Simulation summary

crystal  space group  case  functional  remark  result
Ag3AuTi2  P4mm  -  DFT-PBEsol  -  elastic constant C44 75.87 GPa; largest spin moment on one atom 0.391 μB
Pb5Si3  P-43m  -  DFT-PBEsol  without LO-TO splitting  top optical phonon 284 cm⁻¹
HfSiC2  R3m  -  PBE0  -  calculated smallest direct gap 2.821 eV
Al2CuTi  P4/mmm  -  OFR2  -  energy of formation -0.4 eV per atom
Ag2CuZn  C2/m  -  DFT-PBEsol  -  density of states within about 0.2 eV of the Fermi level 0.259 states/eV per atom; mean Fermi velocity 11.30 10⁵ m/s; shear modulus (Hill average) 37.70 GPa; Young's modulus (Hill average) 102.8 GPa; Poisson's ratio (Hill average) 0.363; longitudinal speed of sound in a polycrystal 4.251 km/s
Cu2Sn3  P-3m1  -  PBEsol+D3(BJ)  -  density of states within about 0.2 eV of the Fermi level 0.381 states/eV per atom
SiTi6Zn  Pm-3  -  DFT-PBEsol  -  energy of formation -0.3 eV per atom
ordered SrS0.25Se0.75  P4/mmm  -  DFT-HSE06  -  lowest optical phonon at the zone centre (negative if imaginary) 51.84 cm⁻¹
Ba2OSb2Zn2  P63/mmc  -  DFT-PBEsol  -  elastic constant C13 27.99 GPa; elastic constant C33 76.44 GPa; elastic constant C44 39.34 GPa; Poisson's ratio (Hill average) 0.235; longitudinal speed of sound in a polycrystal 3.927 km/s; transverse speed of sound in a polycrystal 2.312 km/s
N2NbZr  P-6  -  HISS  -  calculated band gap 0.0 eV
PtS4Se2Sn2  C2/m  +1% biaxial strain in the (100) plane  PET-OMat-S+D3(BJ) (machine-learned potential)  -  lowest optical phonon at the zone centre (negative if imaginary) 54.17 cm⁻¹
Au2SbSi  R3m  -  DFT-r2SCAN  -  volume 21 Å³ per atom
In3Na3S5Se  P31m  -  SOGGA11  -  volume 23 Å³ per atom
AlBa2O6Ta  Fm-3m  -  DFT-HSE06  -  calculated band gap 5.2 eV
fluorite-type H2La  -  +3% biaxial strain in the (110) plane  DFT-PBEsol  -  electron-phonon coupling constant λ 0.204; electrons' mean free path at 300 K 9.873 nm
rock-salt CaO  Fm-3m  +5.4% shear strain between [110] and [001]  DFT-PBEsol  -  energy relative to the unstrained cell 9.535 meV/atom; shear stress 4.180 GPa